Computed values

crystal & symmetry & theory & result \\
\hline
C$_{12}$H$_{18}$Dy$_{2}$N$_{2}$NiO$_{20}$ & P$\bar{1}$, No. 2 & r²SCAN+U+rVV10 & elastic stiffness constant C$_{11}$ 49.4 GPa; elastic stiffness constant C$_{12}$ 17.9 GPa; elastic stiffness constant C$_{13}$ 27.2 GPa; elastic stiffness constant C$_{22}$ 28.8 GPa; elastic stiffness constant C$_{23}$ 17.3 GPa; elastic stiffness constant C$_{33}$ 62.4 GPa \\
CuMn$_{3}$Ti$_{4}$ & Pmmm, No. 47 & r2SCAN & ⟨q$_{Bader}$⟩(Ti) 1.08 e; ⟨q$_{Bader}$⟩(Mn) -1.02 e; ⟨q$_{Bader}$⟩(Cu) -1.24 e \\
Sn$_{2}$Cd$_{2}$K$_{3}$Cs & Pm, No. 6 & r2SCAN & first-neighbor distance r(Cd–Sn) 2.78 angstrom; first-neighbor distance r(K–Sn) 3.72 angstrom; first-neighbor distance r(Cs–K) 3.84 angstrom; distance between nearest potassium atoms 3.85 angstrom \\
C$_{8}$H$_{12}$Br$_{4}$ & P2$_{1}$/c, No. 14 & r²SCAN with spin–orbit coupling & valence-band spin splitting Δ$_{v}$ 0.00 meV; valence-band spin-splitting strength α$_{v}$ 0.00 eV Å; CB spin splitting 0.00 meV; SOC-induced spin-splitting parameter α (conduction band) 0.00 eV Å \\
SrLi$_{4}$Sb$_{2}$ & R$\bar{3}$m, No. 166 & r2SCAN & computed E$_{g}$ (direct) 1.95 eV; computed band gap with SOC 0.86 eV \\
Ti5TaIr2 & P-4m2 & r2SCAN & ⟨q$_{Bader}$⟩(Ti) 1.05 e; ⟨q$_{Bader}$⟩(Ta) 0.32 e; ⟨q$_{Bader}$⟩(Ir) -2.79 e \\
Hf4N & Pm-3m & r2SCAN & ⟨q$_{Bader}$⟩(Hf) 0.52 e; ⟨q$_{Bader}$⟩(N) -2.07 e \\
Sn$_{3}$In$_{4}$ & R$\bar{3}$m, No. 166 & r2SCAN & (ρλ)_max (worst transport axis) 11.3 ×10⁻¹⁶ Ω m² \\
VGaCa$_{2}$O$_{6}$ & P2$_{1}$/c, No. 14 & r2SCAN & atomic volume 10.7 Å3/atom \\
Ni2RuPt3 & Cmmm & r2SCAN & first-neighbor distance r(Ni–Pt) 2.63 angstrom; distance between nearest ruthenium atoms 2.63 angstrom \\
UK$_{2}$Te$_{2}$Se & C2/m, No. 12 & r²SCAN+rVV10 & tellurium 5s band centre (filled states only, Fermi level at zero) -10.39 eV; Te 5p orbital occupancy per atom 4.7; tellurium 5p band centre (filled states only, Fermi level at zero) -1.93 eV; Se 4p orbital occupancy per atom 4.7; selenium 4p band centre (filled states only, Fermi level at zero) -2.55 eV \\
Li2IrGa & F-43m & r2SCAN & shear modulus G 44.2 GPa; elastic modulus 116 GPa; Poisson's ratio 0.32; density 8.74 g/cm^3; K 106 GPa; universal anisotropic index 2.2 \\
Al$_{6}$PdSc$_{2}$ & P$\bar{3}$m1, No. 164 & r2SCAN & color coordinate L* 81; redness (a*) 0.00; CIE b* 3; colour coordinate C* (CIELAB) 3 \\
Mn$_{7}$V$_{6}$ & R$\bar{3}$m, No. 166 & r2SCAN & heat of formation 0.06 eV atom⁻¹ \\
C$_{12}$H$_{13}$ClO$_{4}$ & P$\bar{1}$, No. 2 & r²SCAN+rVV10 & ⟨q$_{Bader}$⟩(C) 0.34 e; ⟨q$_{Bader}$⟩(H) 0.07 e; ⟨q$_{Bader}$⟩(O) -1.17 e; ⟨q$_{Bader}$⟩(Cl) -0.28 e \\
Zr$_{2}$ZnCaN$_{4}$ & Cmcm, No. 63 & r²SCAN shifted to the HSE06 gap & computed absorption onset energy minus bandgap 0.50 eV; direct absorption edge (α = 10 μm⁻¹) 2.64 eV; direct optical absorption coefficient α at λ = 589 nm 5.2 per μm; photovoltaic efficiency limit of a 0.5 μm film from direct optical transitions 18.3 % \\